Simulation summary

Task: estimate the GGA-PBEsol result for Nb2NiPt [Pmm2] ((3,3) superlattice).
Answer: calculated band gap 0.00 eV